First-principles data

RPBE//rev-vdW-DF2 gives Cl-precovered Rh(111) (4.0 Cl per nm²) with adsorbed N<sub>2</sub>H<sub>4</sub> (1.01 nm² surface supercell) (remark: the same calculation in rev-vdW-DF2 missed its lab check on clean surfaces) an adsorption energy (negative if bound) of -0.59 eV and a change in adsorption energy from the clean surface (positive if weaker) of 0.01 eV.
DFT-r2SCAN gives an O atom (bonded to 3 In and 1 Zn at 2.10 to 2.19 Å) in amorphous 2:2:1 indium-gallium-zinc oxide (defect-free quenched configuration #8) (remark: such values missed their lab check; a learned potential made the glass) a quadrupole coupling C_Q of ¹⁷O of 1.45 MHz and a field-gradient asymmetry η of 0.46.
r²SCAN+rVV10 gives the reaction O-H* + HfCl4 → O-HfCl3* + HCl at a full inhibitor layer of pivalic acid (bound by tBuCOOH + OH* → C5H9O2* + H2O; 2.8 per nm²), less one molecule per cell, on amorphous SiO2 with 4.1 OH per nm² (1.45 nm² cell) (remark: one patch of a glass that a learned potential made; the slab has a lower form) a Bader charge of the reacting O atom at the transition state of -1.50 e, a Bader charge of the reacting H atom at the transition state of 0.48 e, a Bader charge of the reacting Hf atom at the transition state of 2.57 e and a Bader charge of the reacting Cl atom at the transition state of -0.50 e.
rev-vdW-DF2 gives CHCHCCH(a) → CHCCHC(a) + H(a) on the Ru(10-11) facet (remark: this method missed its lab check) an activation barrier from the adsorbed reactant of 0.49 eV.
PBE0-D3(BJ) gives the gas-phase reaction ZrCl3(NEtMe) → ZrCl3 + NEtMe (remark: not checked against measurements) a bond dissociation enthalpy at 298 K of 367.1 kJ/mol and a reaction entropy at 298 K and 1 bar of 181 J/(mol K).
r²SCAN+rVV10//rev-vdW-DF2 gives CpH/Ni(111) (remark: the same calculation in rev-vdW-DF2 missed its lab check on binding energies) a harmonic free energy of adsorption at 10 Pa (200 °C) of -0.56 eV, a harmonic free energy of adsorption at 10 Pa (300 °C) of -0.29 eV and a harmonic free energy of adsorption at 10 Pa (400 °C) of -0.02 eV.
HSE06//r²SCAN+rVV10 predicts that the removal of one surface atom as CF(g) on initially clean diamond(100)-(2×1) with symmetric dimers after adsorption of 15.8 F atoms per nm² (surface unit cell of 1.01 nm²) (remark: not checked against measurements; an upper bound; r2SCAN+rVV10's magnetism here may be an artefact) has a removal energy (at the easiest site found, with any ligands taken from the surface) of 8.82 eV.
DFT-r2SCAN gives Hf<sub>0.5</sub>Zr<sub>0.5</sub>O<sub>2</sub>:Sc (Pca2₁, 18.8% cation-site substitution, 4.69% of O sites vacant for charge balance) (unstressed, one Hf<sub>13</sub>Zr<sub>13</sub>Sc<sub>6</sub>O<sub>61</sub> special quasi-random structure, single-domain, long axis labelled 1, positive 3 along the polarization relative to the fluorite parent phase) (remark: not checked against measurements; the polar phase is strongly distorted; a more distorted form of the stress-free polar phase is lower) an elastic constant C11 of 302 GPa, an elastic constant C22 of 399 GPa, an elastic constant C33 of 403 GPa, an elastic constant C23 of 129 GPa, an elastic constant C13 of 88 GPa and an elastic constant C12 of 124 GPa.
RPBE at r²SCAN's lattice gives substitutional aluminum next to an interstitial carbon atom in Si-I (charge -1, Cs symmetry, local vibrational mode: the highest of 3) a harmonic wavenumber (64-site cell, one k-point) of 1081 cm-1.
DFT-HSE06 gives fluorine replacing oxygen next to fluorine replacing oxygen in monoclinic HfO<sub>2</sub> (charge -1, spin 1/2, on the O site with 3 Hf at a mean 2.08 Å and the O site with 3 Hf at a mean 2.08 Å, about C1 symmetry, nucleus: F with 2 Hf at 2.16 to 2.17 Å, 1 F at 2.28 Å and 2 O at 2.44 to 2.47 Å, part of the defect, 2.96 Å from the atom with the most spin) a net spin on the atom (in its Voronoi cell) of 0.007 electrons and a net p spin on the atom (in its PAW sphere) of 0.002 electrons.
ωB97M-V//r²SCAN+rVV10 predicts that atomic H adsorbed on GaAs(100)-(2×2), ending in As dimers with one H each (coverage 0.78 per nm²) (remark: not checked against measurements; at best metastable, as a reacted form is lower in r2SCAN+rVV10; a bond of the surface opens) has an adsorption energy (negative if bound) of -1.65 eV and an adsorption energy (against half a free H2 molecule) of 0.70 eV.
DFT-r2SCAN predicts that a free-standing 0.8 nm thick (0001) film of MoP in P-6m2 (5 atomic layers, both faces Mo-terminated, with 5.5 N atoms/nm² adsorbed in an ordered layer on the top face) has a height of N above the film's highest atom of 0.93 Å and a shortest distance from adsorbed N to Mo of 1.94 Å.
transition-state theory on optB88-vdW//r²SCAN+rVV10 predicts that the reaction O-H* + Ru(tmm)(CO)3 → O-Ru(CO)3(tmm·H)* (Ru(tmm)(CO)3 = tricarbonyl(trimethylenemethane)ruthenium) at a full inhibitor layer of butanethiol (bound by BuSH + OH* → C4H9S* + H2O; 5.6 per nm²), less one molecule per cell, on Cu2O(100) with 5.6 bridging OH per nm² (a model of copper's native oxide) (1.43 nm² cell, gas at 10 Pa) (remark: not checked against measurements; from a constrained structure, not a true saddle; with estimated vibrations) has a log10 of the rate constant of the reaction from the adsorbed state in s⁻¹ (250 °C) of -32.7.
r²SCAN+rVV10 gives AlN:Zn,Mo (6.25 and 2.08 cat%, respectively), layered hexagonal structure with the layers fixed flat (cell and ions relaxed to zero stress, single Al<sub>44</sub>Zn<sub>3</sub>MoN<sub>48</sub> SQS cell) (remark: not checked against measurements) a lattice constant a of 3.298 Å and a lattice constant c of 4.191 Å.
DFT-HSE06 predicts that wurtzite GaN with Mg on 6.25% of the cation sites and Mo on 2.08% of the cation sites (stress-free, one quasi-random Ga44Mg3MoN48 cell, single domain) (remark: not checked against measurements) has a piezoelectric constant e33 of 0.79 C/m², a piezoelectric constant e31 of -0.43 C/m², a piezoelectric constant e15 of -0.27 C/m² and a piezoelectric constant e31,f of a clamped film of -0.63 C/m².
DFT-r2SCAN predicts that S at the Σ5 (310)[001] symmetric tilt grain boundary in fcc Ag (most stable site, one solute atom per 1.07 nm²) has a shortest S-Ag distance from the solute of 2.54 Å, a Bader charge of the S solute of -0.71 e and a Voronoi volume of the S solute of 18.4 Å³.
DFT (LDA) gives monoclinic P21/c ZrO<sub>2</sub> with 6.25% cation-site Ca doping and 3.12% of O sites vacant for charge compensation (cell and ions relaxed to zero stress, single Zr<sub>30</sub>Ca<sub>2</sub>O<sub>62</sub> SQS cell) a mean static permittivity (at fixed strain) of 18.9, a lowest principal static permittivity (at fixed strain) of 16.2, a middle principal static permittivity (at fixed strain) of 19.6 and a highest principal static permittivity (at fixed strain) of 20.8.
HSE06 ΔSCF on r²SCAN+rVV10 geometries predicts that a Hf atom (in C9H24HfN3; bonded to 3 N, and to 2 O of the surface) of the adsorbed product of the step Hf(NEtMe)4 → Hf(NEtMe)3* + NEtMe* on bare wurtzite ZnO(10-10) surface (at a coverage of 0.75/nm²) (remark: its lab check passed, but had no case like this; its calibration, in a metal, may not carry over; the product may have lower forms; less sure for a transition metal in a compound) has a core-level Hf 4f7/2 binding energy (from the vacuum level of the adsorbate-free surface, calibrated to one measured line) of 21.20 eV.
binary-encounter-Bethe (BEB) theory on Hartree-Fock orbitals with an ωB97M-V threshold gives gaseous AsCl3 (name: arsenic trichloride) (remark: not checked against measurements) a total electron-impact ionization cross section at 12 eV of 0.166 Å², a total electron-impact ionization cross section at 15 eV of 1.36 Å², a total electron-impact ionization cross section at 20 eV of 4.47 Å², a total electron-impact ionization cross section at 30 eV of 8.56 Å², a total electron-impact ionization cross section at 50 eV of 11.8 Å² and a total electron-impact ionization cross section at 70 eV of 12.3 Å².
transition-state theory on r²SCAN+rVV10 gives the reaction Sb (second layer) + Si (top layer) → Sb (top layer) + Si (second layer) (direct exchange between the top two layers; the two bonded atoms swap places directly, with no adatom or vacancy to help) on 2×1-reconstructed clean Si(001) surface at +3.0% biaxial in-plane strain (surface cell area 2.51 nm²) (remark: not checked against measurements; a bare dimer is flat rather than buckled in some state; its electronic state is in doubt; on this stretched face a flat dimer may be lower) a log10 of the rate constant of crossing the barrier in s⁻¹ (400 °C) of 7.2, a log10 of the rate constant of crossing the barrier in s⁻¹ (600 °C) of 8.6, a log10 of the rate constant of crossing the barrier in s⁻¹ (800 °C) of 9.4 and a log10 of the rate constant of crossing the barrier in s⁻¹ (1000 °C) of 10.0.
optB88-vdW on rev-vdW-DF2 geometries gives an ordered monolayer of the thiol C18H38S (R-SH → RS* + H*, R = octadecyl, H* on a surface anion) on bare GaN(10-10) (4.06 molecules per nm², 2 per cell) (remark: this kind of calculation missed its lab check; such changes were mostly too negative) a change in work function on coating (the step in the vacuum level, with no band bending) of -0.86 eV.
transition-state theory on rev-vdW-DF2//r²SCAN+rVV10 (no better than guessing on published processes) predicts that the initial uptake of MoCl5 after the inhibitor diethyl disulfide (100 Pa; a full layer wherever it stays) on W(110) (bare) against a-Si<sub>3</sub>N<sub>4</sub> terminated by NH<sub>2</sub> at 4.3 per nm² and NH at 4.3 per nm² (at 10 Pa precursor) (remark: this method missed its lab check on sticking probabilities; first steps on ideal surfaces, not a film's selectivity; one patch of a glass that a learned potential made; the limits are for a further step that takes 1 s or no time; the slab has a lower form; this approach missed its lab check on selectivity; uptake on Si3N4 may be too high; uptake on W(110) is rough) has a lower limit of log10 of the uptake rate on W(110) over that on Si3N4 (550 °C) of 0.4 and a upper limit of log10 of the uptake rate on W(110) over that on Si3N4 (550 °C) of 1.4.
r²SCAN+rVV10 predicts that Ti/1H-MoSe<sub>2</sub> monolayer with one upper-face Se monovacancy (one Ti atom, no substrate) (landing site when arriving from above) has a Bader charge of Ti of 1.13 e, a Hirshfeld moment of Ti of 0.00 μB, a net spin moment of 0 μB and a shortest Ti-Mo distance of 2.59 Å.
DFT-r2SCAN predicts that diffusion of the Si vacancy along the coincidence interface of tetragonal MoSi2(110) with N-terminated TiN(111) (coincidence-site match of 4:9 surface cells, θ = 0.1°, TiN strain 0.9%, 0.6%) (remark: this method missed its lab check; an idealized interface) has a migration barrier (along [-111]) of 1.14 eV, a migration barrier (in the plane, perpendicular to [-111]) of 1.14 eV, a migration barrier in the easiest direction minus the bulk's of 0.56 eV and a migration barrier in the easiest direction minus the bulk's, plus the segregation energy of -1.14 eV.
scalar-relativistic r²SCAN gives an isolated pair of neutral Ar and Mn atoms (lowest electronic state found, relative to the separate atoms) (remark: not checked against measurements) an interaction energy (3 Å apart) of 0.184 eV, an interaction energy (3.25 Å apart) of 0.103 eV and an interaction energy (3.5 Å apart) of 0.052 eV.
scalar-relativistic PBE0 gives an isolated pair of neutral Rh and Bi atoms (lowest electronic state found, relative to the separate atoms) (remark: not checked against measurements; lacks spin-orbit coupling, which matters here) an interaction energy (2 Å apart) of 1.016 eV, an interaction energy (2.2 Å apart) of -1.002 eV and an interaction energy (2.4 Å apart) of -1.745 eV.
HSE06 on r²SCAN geometries predicts that a Ga atom (bonded to 4 O; 3.61 Å from the defect) at an O vacancy holding one H (charge +1; as H on metal; the missing O was bonded to 1 In, 1 Ga and 1 Zn; nearest metals Ga at 1.6 Å, Zn at 2.0 Å, In at 2.4 Å, Zn at 3.5 Å and Zn at 3.7 Å) in amorphous 2:1:2 indium-gallium-zinc oxide (remark: such values missed their lab check; a learned potential made the glass) has a quadrupole coupling C_Q of ⁷¹Ga of -21.5 MHz.
r²SCAN ΔSCF on r²SCAN+rVV10 geometries predicts that a surface Co atom (bonded to 9 Co, and to Cl of the adsorbate; 0.1 Å above the adsorbate-free surface's top heavy atom; one of 7 alike) beside the adsorbed product of the step MoOCl4 → MoOCl3* + Cl* on bare Co(0001) slab (at a coverage of 1.19/nm²) (remark: its lab check passed, but had no case like this; the product may have lower forms; about the mean of a spin-split line) has a core-level Co 2p3/2 binding-energy shift (relative to the substrate's own line) of -0.17 eV, an initial-state part of the Co 2p3/2 shift (relative to the substrate's own line) of -0.17 eV and a final-state (screening) part of the Co 2p3/2 shift (relative to the substrate's own line) of 0.00 eV.
rev-vdW-DF2 predicts that the CC(O)O/Mo(110) adsorption system has a net Bader charge on the adsorbate of -1.89 e, a work function change on adsorption (one adsorbate per 1.12 nm²) of 0.14 eV and a highest harmonic wavenumber of the adsorbate of 1183 cm-1.
DFT-HSE06 predicts that nitrogen replacing oxygen in monoclinic ordered Hf<sub>0.5</sub>Zr<sub>0.5</sub>O<sub>2</sub> in Pc (chemically ordered alloy, most stable configuration at every charge state) (remark: not checked against measurements) has a change in formation energy at a hydrostatic volume change of -1.5% (charge +1, Fermi level at the valence band top) of 96 meV, a change in formation energy at a hydrostatic volume change of +1.5% (charge +1, Fermi level at the valence band top) of -100 meV, a change in formation energy at -2% biaxial strain in the (001) plane (charge +1, Fermi level at the valence band top) of 99 meV, a change in formation energy at +2% biaxial strain in the (001) plane (charge +1, Fermi level at the valence band top) of -118 meV, a change in formation energy at -1% strain under uniaxial stress along [100] (charge +1, Fermi level at the valence band top) of -20 meV and a change in formation energy at +1% strain under uniaxial stress along [100] (charge +1, Fermi level at the valence band top) of 16 meV.
a collision-limit estimate on ωB97M-V//PBE0-D3(BJ) predicts that the gas-phase reaction [GaH2(NEtMe)]2 → 2 GaH2(NEtMe) (remark: not checked against measurements) has a log10 of an upper bound on the high-pressure rate constant in s⁻¹ (200 °C) of -0.2, a log10 of an upper bound on the high-pressure rate constant in s⁻¹ (300 °C) of 3.5 and a log10 of an upper bound on the high-pressure rate constant in s⁻¹ (400 °C) of 6.0.
B2GP-PLYP-D3(BJ)//ωB97X-D3(BJ) predicts that Mo(C<sub>4</sub>H<sub>6</sub>)(CO)⁻ formation from gaseous Mo(C<sub>4</sub>H<sub>6</sub>)(CO)<sub>2</sub> by electron-induced dipolar dissociation with loss of CO⁺ (ligand: butadiene) (remark: not checked against measurements; a ground state's spin is unsure) has a thermochemical threshold energy at 0 K of 15.20 eV.